Compound	System	Theory	Remark	log₁₀(k_−1/s⁻¹), reverse step, per site with θ = 1 for each reacting adsorbate, T = 300 °C
HI* + Cl* → HCl* + I* on Mo(110) (8.9 Cl/nm² precoverage)	surface cell area 1.12 nm²	harmonic transition-state theory on r2SCAN+rVV10//rev-vdW-DF2	the same calculation in rev-vdW-DF2 missed its lab check on clean surfaces' barriers; the layer rearranges into a higher form than its reference, and a lower one may exist	3.9